Calculated properties

InAg<sub>2</sub>Sb in Pmm2; DFT-r2SCAN (remark: doubtful: the cell and its end members may not have kept one structure); mixing enthalpy with respect to Pmm2 Ag<sub>3</sub>Sb and Pmm2 In<sub>3</sub>Sb: 32.17 meV atom⁻¹